Calculated properties

| formula | symmetry | case | method | remark | result |
|---|---|---|---|---|---|
| Cd3ZnSTe2Se | Pm | - | DFT-PBEsol | - | volume per atom 28.6 A^3/atom |
| Bi2ScSbSe6 | Cm | - | HSE06+D3 | - | calculated direct gap Eg,dir 1.651 eV; reciprocal of the direction-averaged inverse hole effective mass 0.677 m₀ |
| Tl3Na2Br5 | - | (100)-oriented film, about 13 Å thick (on the ordered crystal's own axes), with In for the outermost Tl | DFT-PBEsol | - | calculated direct gap Eg,dir 2.604 eV |
| Janus SnSSe | P3m1 | two-dimensional (2D) nanosheet, 5 layers | r2SCAN+D3(BJ) | doubtful | ionization potential (IP) 6.68 eV |